| compound | system | method | remark | result |
|---|---|---|---|---|
| bare Ru(0001) | reaction MoCl5 → MoCl4* + Cl* at a full inhibitor layer of butanal (bound by butanal → C4H7O* + ½ H2; 3.8 per nm²), less one molecule per cell,, 1.57 nm² cell, gas at 10 Pa | transition-state theory on r2SCAN+rVV10 | not checked against measurements; from a constrained structure, not a true saddle; the inhibitors move aside, over an unknown barrier; the product can fall back, so it assumes a further step that takes 1 s; with estimated vibrations | log10 of net reaction events per site per second at 250 °C, disregarding competing reactions 0.1; log10 of net reaction events per site per second at 400 °C, disregarding competing reactions 0.2; log10 of net reaction events per site per second at 550 °C, disregarding competing reactions 0.3 |
| bare tungsten(110) | reaction [C3H7O]* + HfCp(NMe2)3 → NMe2* + [C3H7O]Hf(C5H5)(NMe2)2 (HfCp(NMe2)3 = (cyclopentadienyl)tris(dimethylamido)hafnium) at a full inhibitor layer of isopropanol (bound by iPrOH → C3H7O* + ½ H2; 4.0 per nm²), less one molecule per cell,, 1.48 nm² periodic slab, gas held at 10 Pa | transition-state theory on optB88-vdW//r2SCAN+rVV10 | not checked against measurements; from a constrained structure, not a true saddle; the top may be a constrained point on the way into the layer; with estimated vibrations | log10 of net reaction events per site per second at 150 °C, disregarding competing reactions -8.9; log10 of net reaction events per site per second at 250 °C, disregarding competing reactions -8.5; log10 of net reaction events per site per second at 350 °C, disregarding competing reactions -8.3 |
| a-Al2O3 (7.2 OH/nm²) | reaction O-[C2H5]* + MoO2Cl2 → O-MoOCl2(O[C2H5])* at a full inhibitor layer of iodoethane (bound by EtI + H* → C2H5* + HI; 4.5 per nm²), less one molecule per cell,, 1.11 nm² periodic slab, gas held at 10 Pa | transition-state theory on optB88-vdW//r2SCAN+rVV10 | not checked against measurements; one patch of a glass that a learned potential made; the slab has a lower form; with estimated vibrations | log10 of net reaction events per site per second at 250 °C, disregarding competing reactions -13.9; log10 of net reaction events per site per second at 400 °C, disregarding competing reactions -11.0; log10 of net reaction events per site per second at 550 °C, disregarding competing reactions -9.2 |
| a-SiO2 (4.1 OH/nm²) | reaction O-H* + SiMe2(tBu)(NMe2) → O-SiMe2(tBu)* + HNMe2 (SiMe2(tBu)(NMe2) = (tert-butyl)(dimethylamino)dimethylsilane), 1.45 nm² periodic slab, gas held at 10 Pa | transition-state theory on r2SCAN+rVV10 | this method missed its lab check on sticking probabilities; a lower path may exist; one patch of a glass that a learned potential made; the slab has a lower form | log10 of net reaction events per site per second at 150 °C, disregarding competing reactions -1.4; log10 of net reaction events per site per second at 250 °C, disregarding competing reactions -1.8; log10 of net reaction events per site per second at 350 °C, disregarding competing reactions -2.0; log10 of net reaction events per site per second at 450 °C, disregarding competing reactions -2.2 |
| a-HfO2 (6.7 OH/nm²) | reaction O-H* + HfCp(NMe2)3 → O-Hf(C5H5)(NMe2)2* + HNMe2 (HfCp(NMe2)3 = (cyclopentadienyl)tris(dimethylamido)hafnium) at a full inhibitor layer of butanoic acid (bound by nPrCOOH + OH* → C4H7O2* + H2O; 5.0 per nm²), less one molecule per cell,, 1.19 nm² periodic slab, gas held at 10 Pa | transition-state theory on rev-vdW-DF2//r2SCAN+rVV10 | not checked against measurements; a surface atom is drawn up, over an unknown barrier; an unconfirmed saddle; one patch of a glass that a learned potential made; with estimated vibrations | log10 of net reaction events per site per second at 150 °C, disregarding competing reactions -18.4; log10 of net reaction events per site per second at 250 °C, disregarding competing reactions -15.8; log10 of net reaction events per site per second at 350 °C, disregarding competing reactions -14.0 |
| NH2/NH-terminated amorphous Si3N4 (4.3 NH2/nm², 4.3 NH/nm²) | reaction N-H* + HfCp2Cl2 → N-Hf(C5H5)Cl2* + CpH (HfCp2Cl2 = dichlorobis(cyclopentadienyl)hafnium), 1.16 nm² periodic slab, gas held at 10 Pa | transition-state theory on optB88-vdW//r2SCAN+rVV10 | r2SCAN+rVV10 missed its lab check on sticking probabilities; a higher saddle may lie on the way; its edge-sharing tetrahedra may be unusually reactive; one patch of a glass that a learned potential made; the adsorbed and transition states count from slightly different forms of the surface; the slab has a lower form; with estimated vibrations | log10 of net reaction events per site per second at 150 °C, disregarding competing reactions -9.0; log10 of net reaction events per site per second at 250 °C, disregarding competing reactions -7.8; log10 of net reaction events per site per second at 350 °C, disregarding competing reactions -6.9; log10 of net reaction events per site per second at 450 °C, disregarding competing reactions -6.3 |
| bare TiN(100) | reaction [C2H3O2]* + Mo(cht)(CO)3 → [C2H3O2]Mo(cht)(CO)2* + CO (Mo(cht)(CO)3 = tricarbonyl(cycloheptatriene)molybdenum) at a full inhibitor layer of acetic acid (bound by AcOH → C2H3O2* + ½ H2; 5.6 per nm²), 1.78 nm² cell, gas at 10 Pa | transition-state theory on r2SCAN+rVV10 | not checked against measurements; from a constrained structure, not a true saddle; the final products' energy is unknown; with estimated vibrations | log10 of net reaction events per site per second at 150 °C, disregarding competing reactions -48.5; log10 of net reaction events per site per second at 250 °C, disregarding competing reactions -39.9; log10 of net reaction events per site per second at 350 °C, disregarding competing reactions -34.0 |
| bare molybdenum(110) | reaction MoO2(acac)2 → MoO(acac)2* + O* (MoO2(acac)2 = bis(acetylacetonato)dioxomolybdenum) at a full inhibitor layer of butanethiol (bound by BuSH → C4H9S* + ½ H2; 5.9 per nm²), less one molecule per cell,, 1.54 nm² periodic slab, gas held at 10 Pa | transition-state theory on optB88-vdW//r2SCAN+rVV10 | not checked against measurements; from a constrained structure, not a true saddle; the inhibitors move aside, over an unknown barrier; the top may be a constrained point on the way into the layer; with estimated vibrations | log10 of net reaction events per site per second at 150 °C, disregarding competing reactions -22.4; log10 of net reaction events per site per second at 250 °C, disregarding competing reactions -18.6; log10 of net reaction events per site per second at 350 °C, disregarding competing reactions -16.0 |